MgZnSe2 in P3m1 by WC (remark: doubtful: it includes the strain energy of another functional's geometry) -> energy difference ΔE with respect to the P-4m2 phase 2.99 meV/atom
ordered Hf0.5Zr0.5O2 in #14 by PET-MAD-S 1.6 (machine-learned potential) -> energy difference ΔE with respect to the P-4m2 phase 17.58 meV/atom